{"compound": "ordered Mg₀.₄Zn₀.₆O", "space_group": "R3m, No. 160", "method": "GGA-PBEsol", "V/N [Å³ per atom]": 11.9}
{"compound": "rubidium graphite", "space_group": "Fddd, No. 70", "system": "ε_[010] = -0.75%, uniaxial", "method": "r²SCAN", "V/N [Å³ per atom]": 13.3}
{"compound": "ordered Ga₂Sb₀.₅P₂As₀.₅", "space_group": "R3m, No. 160", "method": "GFN1-xTB (tight binding)", "V/N [Å³ per atom]": 23.7}
{"compound": "TiMoAlC", "space_group": "P-3m1, No. 164", "method": "r2SCAN+rVV10", "V/N [Å³ per atom]": 13.4}